Q: What does r2SCAN give for RbReF6 (space group R-3, no. 148) (with the lattice vectors of CsReF6)?
A: The spin polarization near the Fermi level is 100 % and the largest single-site spin moment (m_max) is 1.687 μ_B.

Task: estimate the TASK result for Cu2InO4 (space group I4_1/a, no. 88).
Answer: spin polarization near the Fermi level 74.96 % and largest single-site spin moment (m_max) 0.288 μ_B

Q: What does r2SCAN give for RuCo4NiPt2 (space group R-3m) (remark: doubtful)?
A: The spin polarization near the Fermi level is -79.43 %.

Q: What does rVV10 give for VTiMoS6 (space group P3m1, no. 156)?
A: The spin polarization near the Fermi level is -32.62 % and the largest single-site spin moment (m_max) is 0.822 μ_B.

Q: What does r2SCAN give for Fr2CuF5 (space group P4/mmm, no. 123)?
A: The spin polarization near the Fermi level is 69.42 % and the largest single-site spin moment (m_max) is 1.081 μ_B.

Q: What does TPSS give for FeIn4 (space group Im-3m, no. 229)?
A: The spin polarization near the Fermi level is 56.99 % and the largest single-site spin moment (m_max) is 1.907 μ_B.

Q: What does OFR2 give for CaFeO2 (space group P4/mmm, no. 123) (at p = 4 GPa)?
A: The spin polarization near the Fermi level is -63.72 % and the largest single-site spin moment (m_max) is 2.907 μ_B.

Q: What does r2SCAN give for KTiTe2 (space group R3m, no. 160) (with the lattice vectors of KZrTe2)?
A: The spin polarization near the Fermi level is 100 % and the largest single-site spin moment (m_max) is 1.036 μ_B.